Simulation summary

compound, case, method, remark, result
wurtzite AlN with 50% Lu on the cation sublattice, "zero stress, single Al₂₄Lu₂₄N₄₈ SQS, monodomain state", DFT (r2SCAN), not checked against measurements, elastic constant C11 224 GPa; elastic constant C12 127 GPa; elastic constant C13 125 GPa; elastic constant C33 171 GPa; elastic constant C44 88 GPa
gaseous FeI(CO)⁻, "triplet, anion of: carbonyliodoiron", ωB97X-D3(BJ), -, Fe-I distance 2.514 Å; Fe-C distance 1.717 Å; C-Fe-I angle 180 degrees
the gas-phase ion-pair formation e⁻ + ZnEt(nBu) → ZnEt⁻ + nBu⁺ (rearranged) + e⁻, -, B2GP-PLYP-D3(BJ)//ωB97X-D3(BJ), not checked against measurements, thermochemical threshold energy at 0 K 9.14 eV
the fifth transition state in the aqueous cleavage of the Si-N bond of Si(SiH3)(NH2)2-NHSiH3 (a cluster model of silicon-rich nitride) by HF with H3O⁺, "3 further explicit waters, etchant at 1 mol/L, its parts already together, associative path; at this point: Si-N breaks", ωB97M-V/SMD//B3LYP-D4, -, Si-N Wiberg bond order (bond to the leaving group) 0.17; intrinsic atomic orbital charge on the central Si 1.47 e; intrinsic atomic orbital charge on the leaving N -0.99 e
complexation equilibrium [Pb(NH₃)₅]²⁺ + NH₃ ⇄ [Pb(NH₃)₆]²⁺ in water, -, ωB97M-V/SMD//B3LYP-D4 with 12 explicit outer waters, this method missed its lab check; the method's mean absolute error on like measurements is 1.8 log units; a species often fell apart among outer waters, log10 of the binding constant at 25 °C -3.0; standard Gibbs energy of reaction at 25 °C 17.2 kJ/mol
gas-phase ion-pair formation e⁻ + FeCp(SiH3)(CO) → FeCp(SiH3)⁻ + CO⁺ + e⁻, -, r²SCAN-D4//ωB97X-D3(BJ), not checked against measurements, thermochemical threshold energy at 0 K 14.28 eV
"a-InGaZnO₄ (low density, 5.24 g/cc)", "O atom (bonded to 1 In, 1 Ga and 1 Zn; 3.54 Å from the defect) at an O vacancy holding one H (charge -1; as H on metal; the missing O was bonded to 2 Ga and 2 Zn; nearest metals Ga at 1.8 Å, Zn at 2.5 Å, Ga at 2.9 Å, In at 3.3 Å and Zn at 3.5 Å)", DFT (r2SCAN), "not checked against measurements; a learned potential made the glass; it may ionize in a larger cell; metals trap two of the electrons, and in HSE06 such forms are almost never as stable as charge +1; includes a lasting rearrangement of the glass; without the cell's charged background, about 0.2 eV higher per unit of positive charge; with the core hole its sign may differ", initial-state O 1s binding-energy shift (relative to its element's mean in the defect-free film) -0.31 eV; initial-state O 1s binding-energy shift (relative to the same atom without the defect) -0.02 eV
amorphous Al2O3 on amorphous SiO2, added F atom (bonded to 1 Si at 1.63 Å and 1 Al at 2.02 Å with an angle of 121°; 0.3 Å into the amorphous Al2O3 from the interface) at an O vacancy with added F (charge +1; 0.3 Å into the amorphous Al2O3 from the interface) in a stack, hybrid DFT (HSE06), one small model of the interface; includes a wider rearrangement of the stack, intrinsic-atomic-orbital (IAO) charge of F (ground state) -0.46 e
amorphous In-Ga-Zn oxide (In:Ga:Zn = 1:3:6), "Ga atom (bonded to 4 O; 3.83 Å from the defect) at interstitial H (charge -1; as a hydroxyl; nearest metals Zn at 2.4 Å, Zn at 2.4 Å, In at 2.6 Å, Zn at 2.7 Å and Zn at 2.7 Å)", DFT (r2SCAN), "such values missed their lab check; a learned potential made the glass; metals trap two of the electrons, and in HSE06 such forms are almost never as stable as charge +1", quadrupole coupling C_Q of ⁷¹Ga 18.4 MHz; field-gradient asymmetry η 0.31
"otherwise clean Si(001)-2×1, with one C atom just under the site", "reaction SiH2* → SiH* + H* (decomposition of an adsorbed fragment; the group's H moves to a surface Si atom that is bonded to its site) bridging neighbouring atoms of two dimers in one row (Si and Si), 2.36 nm² cell", HSE06-D3(BJ)//r²SCAN+rVV10, not checked against measurements, "reaction energy (to the product, at the best site found) -0.57 eV"
gas-phase abstraction Ir(MeCp)(chd) + O → Ir(cyclo[C(CH2)CHCHCHCH])(chd) + OH, "chd: 1,3-cyclohexadiene", PW6B95-D3(BJ)//ωB97X-D3(BJ), the same calculation in ωB97M-V missed its lab check on activation energies; a lower saddle may exist, "activation enthalpy at 298 K (from separated reactants, triplet path) -10.8 kJ/mol"
gas-phase ion-pair formation e⁻ + GeMe2(iPr) → GeMe(iPr)⁺ + CH3⁻ + e⁻, -, B2GP-PLYP-D3(BJ)//ωB97X-D3(BJ), not checked against measurements, thermochemical threshold energy at 0 K 9.63 eV
"dried a-SiO₂ with strained, exposed Si atoms and 1.4 free OH groups per nm²", "surface O atom (bonded to H and Si; donating an H bond to S; 1.3 Å below the adsorbate-free surface's top heavy atom) beside reacted EtSH (split into C2H5S (on Si) and H (on O)), coverage = 0.69/nm2", PBEsol ΔSCF on r²SCAN+rVV10 geometries, "its lab check passed, but had no case like this; one small patch, and a learned potential made the glass; the surface is metastable, as it has a lower form; other products may be lower", "core-level O 1s binding energy (from the vacuum level of the adsorbate-free surface, calibrated to one measured line) 537.60 eV; core-level O 1s binding-energy shift (relative to the substrate's own line) -0.58 eV"
O-vacancy defect near the interface between Al₂O₃ and GaN(0001), "0.8 Å from interface 1 into the amorphous Al₂O₃ layer, Ga-polar GaN(0001) in contact with a-Al₂O₃, site with 2 Al, 1 Ga nearest neighbours", hybrid DFT (HSE06), one site in one model; a lower structure may be missing; this method missed its lab check, transition level above valence band of GaN (+2/0) 2.05 eV; transition level below conduction band of GaN (+2/0) 1.16 eV; transition level above valence band of amorphous Al2O3 (+2/0) 2.56 eV; transition level below conduction band of amorphous Al2O3 (+2/0) 2.88 eV
gaseous BBrI2⁻, "doublet, anion of: bromodiiodoborane", ωB97X-D3(BJ), -, B-Br distance 1.988 Å; B-I distance (center to ligand) 2.206 Å; Br-B-I angle 113 degrees; I-B-I angle 113 degrees
Ge–Ge bond scission in the Ge model cluster Ge(GeH₃)₃–GeH₃ by F⁻(aq), "microsolvated by 3 additional H2O, c(etchant) = 1 mol/L, direct path without an adduct", ωB97M-V/SMD//B3LYP-D4, this method missed its lab check, "Gibbs energy of the reactant complex relative to the separated reactants (25 °C) 33.3 kJ/mol; Gibbs energy of the intermediate relative to the separated reactants (with the bond broken and a new group on the center, 25 °C) 144.0 kJ/mol; Gibbs energy of the second transition state relative to the separated reactants (Ge-O forms and H transfer, 25 °C) 169.9 kJ/mol; Gibbs energy of the product complex relative to the separated reactants (25 °C) 82.6 kJ/mol"
SiF₂N(CH₃)₂ surface species on a Mo₃Si(110) slab with silicon termination, -, RPBE//rev-vdW-DF2, the same calculation in rev-vdW-DF2 missed its lab check, "formation energy (against CH4(g), NH3(g), SiH4(g), HF(g) and H2(g)) -0.90 eV"
gaseous BBr2(thf), name: dibromo(tetrahydrofuran)boron, ωB97M-V//ωB97X-D3(BJ), not checked against measurements, adiabatic ionization energy 4.84 eV
amorphous phase of In-Ga-Zn-O with 3:1:2 cation stoichiometry, "O atom (bonded to 1 Ga and 2 Zn; to 2 Ga and 2 Zn without the defect; 2.43 Å from the defect) at interstitial H (charge -1; as a hydroxyl; nearest metals Zn at 2.4 Å, Zn at 2.4 Å, In at 2.6 Å, In at 2.7 Å and In at 2.9 Å)", HSE06 on r²SCAN geometries, "such values missed their lab check; a learned potential made the glass; the structure isn't a minimum in HSE06; it may ionize in a larger cell; metals trap two of the electrons, and in HSE06 such forms are almost never as stable as charge +1; includes a lasting rearrangement of the glass; the sign means little, as η is near 1", quadrupole coupling C_Q of ¹⁷O -3.53 MHz
"the aqueous conversion of [Ti(C5H7O2)(OH)3(H2O)] (distorted octahedral, singlet, ligand bound by 2 carbonyl O) to [Ti(C5H7O2)(OH)3] (trigonal bipyramidal, singlet, ligand bound by 2 carbonyl O)", "balanced by liquid water; ligand, in any protonation state: acetylacetonate", LC-ωPBE-D3(BJ)/SMD//B3LYP-D4 with no outer waters, not checked against measurements, standard Gibbs energy change at 25 °C 1.4 kJ/mol
gaseous c-C5F8⁺, "doublet, cation of: octafluorocyclopentene", ωB97X-D3(BJ), -, shortest C-F bond length 1.265 Å; longest C-F bond length 1.341 Å; shortest C-C bond length 1.420 Å; longest C-C bond length 1.574 Å
hydroxylated alpha-Al₂O₃ (0001) carrying 15.3 × 10¹⁴ bridging OH/cm², "gain peak (mostly the umbrella of CH3 bonded to Si) in the infrared difference spectrum (after less before, reacting groups only, field normal to the surface, 20 cm-1 line width) of the step O-H* + SiMe3(NMe2) → O-SiMe3* + HNMe2, simulation cell of 1.4 nm²", r²SCAN+rVV10, not checked against measurements; the product may have lower forms, "infrared intensity gained (per cell, as that of one line of the same height) 26 km/mol"
electron-impact dissociative attachment of FeCl₂ gas forming FeCl and Cl⁻, -, CCSD(T)//ωB97X-D3(BJ), not checked against measurements; a ground state's spin is unsure, thermochemical threshold energy at 0 K 1.16 eV
Al(Me-amd)Cl₂/IrAl(110) (Al/Ir termination), "Me-amd: N,N'-dimethylacetamidinate", r²SCAN+rVV10//rev-vdW-DF2, the same calculation in rev-vdW-DF2 missed its lab check on binding energies, harmonic free energy of adsorption at 10 Pa (200 °C) -0.67 eV; harmonic free energy of adsorption at 10 Pa (300 °C) -0.33 eV; harmonic free energy of adsorption at 10 Pa (400 °C) 0.01 eV
Ti substituting for Sc at the Σ5 (210)[001] symmetric tilt grain boundary in L12 Al3Sc, 2.68 solute atoms per nm², r²SCAN + Landauer transport, this method missed its lab check on pure metals' clean boundaries; may not be converged, specific resistance added to the clean boundary's 0.14 fΩ m²; specific resistance 1.67 fΩ m²; mean electron reflection probability 49.1 %; Landauer conductance per area 0.2932 ×10¹⁵ S/m²
a-Ga-Zn-O (cation ratio Ga:Zn = 1:5), "O atom (bonded to 1 Ga and 2 Zn; 2.34 Å from the defect) at an O vacancy holding two H (charge +2; as one H on metal and a hydroxyl; the missing O was bonded to 2 Ga and 1 Zn; nearest metals Ga at 1.4 Å, Zn at 1.9 Å, Ga at 2.3 Å, Zn at 3.6 Å and Zn at 3.6 Å)", DFT (r2SCAN), "not checked against measurements; a learned potential made the glass; includes a lasting rearrangement of the glass; without the cell's charged background, about 0.2 eV higher per unit of positive charge; with the core hole its sign may differ", initial-state O 1s binding-energy shift (relative to its element's mean in the defect-free film) -0.22 eV; initial-state O 1s binding-energy shift (relative to the same atom without the defect) -0.02 eV
clean Ru(0001) surface, "C atom (bonded to 2 H, C and Al) of intact adsorbed AlEt3, coverage = 0.99/nm2", r²SCAN+rVV10, "partly dissociated, with a bond stretched by over 18%", bond length C-H 1.10 Å; bond length C-C 1.53 Å; bond length C-Al 1.98 Å; height above the adsorbate-free surface's top heavy atom 3.7 Å
SiH(NH₂)₂-NHSiH₃ dissolved in water, "dash indicates the target bond, before onset of attack", B3LYP-D4/C-PCM, -, Si-N distance (bond to the leaving group) 1.731 Å
substitutional Mg on the Ru site at the Σ3 (112)[11̄0] symmetric tilt grain boundary of CsCl-type RuAl, "solute at the Ru site with the most free volume, 1 atom per 0.87 nm²", DFT (r2SCAN), not checked against measurements; the host has moments that may be an artifact, segregation energy from a substitutional site in bulk RuAl (negative if bound) -0.33 eV
reaction Ni(tmeda)Cl2* → Ni(CH3N(CH3)CH2CHN(CH3)CH3)Cl2* + H* on Al/Ni-terminated NiAl(110) precovered with 12.2 Al per nm², "1.64 nm² cell, tmeda: tetramethylethylenediamine", r²SCAN+rVV10//rev-vdW-DF2, "the same calculation in rev-vdW-DF2 missed its lab check on clean surfaces' barriers; an adsorbed state may be short-lived; it may split as it lands; the surface itself rearranges; only an estimate, as no saddle converged; may be bound too weakly, as this method favours another spin", activation barrier from the adsorbed reactant 1.36 eV
the aqueous cleavage of the B-O bond of B(OH)2-OSi(OH)3 (a cluster model of borosilicate glass) by HF2⁻, "3 further explicit waters, etchant at 1 mol/L, associative path", ωB97M-V/SMD//B3LYP-D4, this method missed its lab check, electronic energy of the product complex relative to the separated reactants -65.7 kJ/mol
Ca/Ti co-substituted wurtzite AlN with cation-site fractions of 16.7% Ca and 16.7% Ti, "fully relaxed, single Al₃₂Ca₈Ti₈N₄₈ SQS", DFT (PBEsol), the same calculation in HSE06 missed its lab check, calculated band gap (counting any defect levels) 1.36 eV